Computed values

amorphous mixed oxide of indium, gallium and zinc in the atomic proportions 4:1:1, Ga atom (bonded to 5 O; 3.75 Å from the defect) at an O vacancy (charge +2; the missing O was bonded to 3 In and 1 Ga; nearest metals Ga at 2.1 Å, In at 2.5 Å, In at 2.5 Å, In at 2.6 Å and Zn at 2.8 Å); DFT-r2SCAN (remark: such values missed their lab check; a learned potential made the glass); ⁷¹Ga C_Q: 7.6 MHz; EFG tensor asymmetry: 0.59
amorphous Ga-Zn-O with Ga:Zn = 1:2, Ga atom (bonded to 4 O; 3.45 Å from the defect) at interstitial H (charge -1; as H on metal; nearest metals Ga at 1.6 Å, Zn at 1.8 Å, Zn at 2.8 Å, Ga at 2.9 Å and Ga at 2.9 Å); LAK on r2SCAN geometries (remark: such values missed their lab check; a learned potential made the glass; usually not the lowest form at this charge; the sign means little, as η is near 1); ⁷¹Ga C_Q: 6.8 MHz
a-InGaZnO4 obtained at a quenching rate of 3 K ps⁻¹, Ga atom (bonded to 4 O; 2.97 Å from the defect) at an O vacancy (charge 0; the missing O was bonded to 2 In and 1 Zn; nearest metals In at 1.8 Å, In at 1.9 Å, Zn at 2.0 Å, Ga at 3.0 Å and Zn at 3.4 Å); LAK on r2SCAN geometries (remark: such values missed their lab check; a learned potential made the glass); ⁷¹Ga C_Q: -17.2 MHz
amorphous In-Ga-O with In:Ga = 1:2, Ga atom (bonded to 5 O; 3.75 Å from the defect) at interstitial H (charge -1; as H on metal; nearest metals In at 1.9 Å, In at 1.9 Å, Ga at 2.7 Å, Ga at 2.8 Å and Ga at 3.3 Å); LAK on r2SCAN geometries (remark: such values missed their lab check; a learned potential made the glass; usually not the lowest form at this charge); ⁷¹Ga C_Q: 23.4 MHz